## tetragonal Ba2CuIrO6 [I4/mmm]
DFT-HSE06 results
computed band-gap energy: 1.8 eV

## Tl2PuF6 [P42/mnm]
DFT-HSE06 results
computed band-gap energy: 3.3 eV

## CoIn4 [Im-3m]
DFT-r2SCAN results
computed band-gap energy: 0.0 eV

## K2LiMoCl6 [R-3m]
DFT-HSE06 results
computed band-gap energy: 3.5 eV

## Sr4RhSn [C2/c]
DFT-r2SCAN results
computed band-gap energy: 0.0 eV

## Zr4AuGa [P4/mcc]
DFT-r2SCAN results
computed band-gap energy: 0.0 eV

## monoclinic C5H7ClNO4PZn [P21/c]
DFT-HSE06 results
computed band-gap energy: 4.8 eV

## triclinic KTl2TiBr6 [P-1]
DFT-HSE06 results
computed band-gap energy: 2.4 eV

## triclinic CaGe2O5
DFT-HSE06 results
computed band-gap energy: 4.6 eV

## CuScTe2 [C2/m]
DFT-HSE06 results
computed band-gap energy: 0.7 eV

## trigonal CaCrIrO6 [P-31c]
DFT-r2SCAN results
computed band-gap energy: 0.2 eV

## monoclinic Mn3O5F [C2/m]
DFT-HSE06 results
computed band-gap energy: 0.1 eV

## orthorhombic K2ZrS4 [Pbca]
DFT-HSE06 results
computed band-gap energy: 2.8 eV

## tetragonal La2YGa2 [P4/mbm]
DFT-r2SCAN results
computed band-gap energy: 0.0 eV

## orthorhombic KNiBr3 [Pnma]
DFT-HSE06 results
computed band-gap energy: 3.4 eV

## SrMgF4 [Cmcm]
DFT-HSE06 results
computed band-gap energy: 8.7 eV

## orthorhombic CsTbMgTe3 [Cmcm]
DFT-HSE06 results
remark: 4f levels left out
computed band-gap energy: 2.3 eV

## rhombohedral Li7USe6 [R3]
DFT-r2SCAN results
computed band-gap energy: 1.5 eV

## orthorhombic Sr3SiCl2 [Immm]
DFT-HSE06 results
computed band-gap energy: 0.4 eV

## monoclinic C4H14Br2N2 [P21/c]
DFT-HSE06 results
computed band-gap energy: 6.1 eV

## monoclinic Tl2Cu2SnBr6 [C2/m]
DFT-HSE06 results
computed band-gap energy: 2.5 eV

## monoclinic RbNbF5 [C2/c]
DFT-r2SCAN results
computed band-gap energy: 0.7 eV

## monoclinic BiZnVO5 [P21/c]
DFT-HSE06 results
computed band-gap energy: 4.2 eV

## Rb2NpBr4Cl2 [C2/m]
DFT-HSE06 results
computed band-gap energy: 3.1 eV

## rhombohedral ordered K0.8Na0.2F [R-3m]
DFT-r2SCAN results
computed band-gap energy: 6.8 eV

## monoclinic Ni8RuRh2 [C2/m]
DFT-HSE06 results
computed band-gap energy: 0.0 eV

## rhombohedral Ba3Pd7Pt2 [R-3m]
DFT-r2SCAN results
computed band-gap energy: 0.0 eV

## tetragonal Zr2Pd2InSb [I-42d]
DFT-HSE06 results
computed band-gap energy: 0.7 eV

## tetragonal Rb2GeCl5F [I4mm]
DFT-HSE06 results
computed band-gap energy: 3.8 eV

## Nb2PdTe5 [C2/m]
r2SCAN+rVV10 results
computed band-gap energy: 0.0 eV

## triclinic LaTa2O5N [P1]
DFT-r2SCAN results
computed band-gap energy: 2.5 eV

## Rb3Bi5Cu2S10 [Pnnm]
DFT-HSE06 results
computed band-gap energy: 1.5 eV